* ZnSi2C4 (No. 166): r2SCAN meta-GGA density 2.02 g/cm³, energy above competing phases 960 meV/atom, cohesive energy 5.11 eV/atom
* Na5CN2 (No. 164): r2SCAN meta-GGA density 1.15 g/cm³, cohesive energy 3.05 eV/atom, states at Fermi level 0.21 per eV per atom
* La3Mg (No. 221): r2SCAN+rVV10 density 5.52 g/cm³, energy above competing phases 25 meV/atom, cohesive energy 3.66 eV/atom, states at Fermi level 1.18 per eV per atom
* trilithium hexafluoroaluminate (No. 146): BEEF-vdW density 2.71 g/cm³
* Ca3Rh8B6 (Fmmm): r2SCAN meta-GGA density 7.36 g/cm³, energy above competing phases -4 meV/atom, cohesive energy 5.81 eV/atom, states at Fermi level 0.27 per eV per atom
* ScMoB3 (No. 63): DFT (PBEsol) density 5.90 g/cm³, states at Fermi level 0.18 per eV per atom
* Ba2ZnGaH9 (No. 146): DFT (PBE) density 3.94 g/cm³, energy above competing phases 16 meV/atom, cohesive energy 2.41 eV/atom
* Y2SBr2 (No. 166): r2SCAN+rVV10 density 4.72 g/cm³, energy above competing phases -45 meV/atom, cohesive energy 5.08 eV/atom, states at Fermi level 0.31 per eV per atom
* Na2Ca2I3Br3 (No. 155): r2SCAN meta-GGA density 3.41 g/cm³, cohesive energy 3.25 eV/atom
* CsRb2I6Br (C2/m): r2SCAN+rVV10 density 4.29 g/cm³, energy above competing phases 62 meV/atom, cohesive energy 2.34 eV/atom
* ThScPbBi (R3m): r2SCAN meta-GGA density 9.38 g/cm³, cohesive energy 4.41 eV/atom, states at Fermi level 0.195 per eV per atom
* MgPdIn (No. 62): r2SCAN meta-GGA density 7.32 g/cm³, energy above competing phases 14 meV/atom, cohesive energy 3.27 eV/atom, states at Fermi level 0.32 per eV per atom
* sulvanite-type copper tantalum selenide: r2SCAN meta-GGA density 6.27 g/cm³, energy above competing phases -90 meV/atom, cohesive energy 4.32 eV/atom
* NaTaO2 (No. 160): r2SCAN meta-GGA density 8.96 g/cm³, energy above competing phases 45 meV/atom, cohesive energy 6.09 eV/atom
* CrP2H (R-3m): r2SCAN+rVV10 density 3.65 g/cm³, energy above competing phases 142 meV/atom, cohesive energy 3.49 eV/atom
* K2MgSnSe4 (No. 121): r2SCAN+rVV10 density 4.06 g/cm³, energy above competing phases -22 meV/atom, cohesive energy 3.42 eV/atom
* LiMgNiGe (No. 216): r2SCAN meta-GGA density 5.08 g/cm³, energy above competing phases 52 meV/atom, cohesive energy 3.28 eV/atom, states at Fermi level 0.33 per eV per atom
* CsRb3AuSb (No. 63): r2SCAN meta-GGA density 4.60 g/cm³, energy above competing phases 41 meV/atom, cohesive energy 1.90 eV/atom
* MgTiCl6 (No. 146): r2SCAN+rVV10 density 2.50 g/cm³, energy above competing phases 11 meV/atom, cohesive energy 3.84 eV/atom
* CrB-type SrSi (Cmcm): r2SCAN+rVV10 density 3.51 g/cm³, cohesive energy 3.95 eV/atom, states at Fermi level 0.285 per eV per atom [experiment: density 3.49 g/cm³ (X-ray)]
* NaVB4 (No. 191): r2SCAN meta-GGA density 3.44 g/cm³, cohesive energy 5.48 eV/atom, states at Fermi level 0.098 per eV per atom
* BaAg2S2 (No. 164): optB86b-vdW density 5.88 g/cm³, energy above competing phases 15 meV/atom
* Cs3LuF6 (No. 225): r2SCAN meta-GGA density 4.79 g/cm³, energy above competing phases 37 meV/atom, cohesive energy 4.69 eV/atom
* TiVZnB2 (No. 38): r2SCAN meta-GGA density 5.86 g/cm³, energy above competing phases 128 meV/atom, cohesive energy 5.30 eV/atom, states at Fermi level 0.45 per eV per atom
* rubidium metatitanate (No. 63): r2SCAN meta-GGA density 3.53 g/cm³, energy above competing phases 25 meV/atom, cohesive energy 5.05 eV/atom
* Ba2NiH6 (No. 225): DFT-LDA density 4.97 g/cm³, states at Fermi level 0.34 per eV per atom
* BaAg2Sb2 (No. 139): r2SCAN+rVV10 density 7.27 g/cm³, energy above competing phases 24 meV/atom, cohesive energy 3.38 eV/atom, states at Fermi level 0.36 per eV per atom
* berlinite (AlPO4) (P3121): r2SCAN meta-GGA density 2.62 g/cm³, energy above competing phases -81 meV/atom, cohesive energy 5.90 eV/atom [experiment: density 2.566 g/cm³ (trigonal, 293 K)]
* Nb3Mo3SnSi (R3): r2SCAN+rVV10 density 9.03 g/cm³, energy above competing phases 39 meV/atom, cohesive energy 6.12 eV/atom, states at Fermi level 0.38 per eV per atom
* MnAs2O6 (No. 162): r2SCAN+U density 5.29 g/cm³, energy above competing phases -57 meV/atom
* NaAgIn4Pb (No. 123): r2SCAN+rVV10 density 7.50 g/cm³, energy above competing phases 34 meV/atom, cohesive energy 2.66 eV/atom, states at Fermi level 0.40 per eV per atom
* PbSc2S4 (Pnma): r2SCAN+rVV10 density 4.71 g/cm³, energy above competing phases -13 meV/atom, cohesive energy 5.19 eV/atom [experiment: PbSc2S4 (orthorhombic): density 4.711 g/cm³ (X-ray density)]